First-principles data

1. product complex of the gas-phase ligand exchange Cu(dmap)2 + AlH3 → CuH(dmap) + AlH2(dmap), doublet; dmap: 1-dimethylamino-2-propoxide: PW6B95-D3(BJ)//ωB97X-D3(BJ) (remark: not checked against measurements) enthalpy relative to the separated reactants at 298 K -280.8 kJ/mol